Compound  System  Functional  Shortest distance from the molecule's O to the surface's Ti [Å]  Shortest distance from the molecule's H to the surface's O [Å]  Largest O-H bond stretch on adsorption [%]  q_Bader of the adsorbed molecule [e]
bare TiN(100)  H2O adsorbed on a full inhibitor layer of trimethoxy(propyl)silane (bound by Si(nPr)(OMe)3 → SiC5H13O2* + CH3O*; 1.7 per nm²), 1.78 nm² cell  r2SCAN+rVV10  2.23  1.45  9  -0.04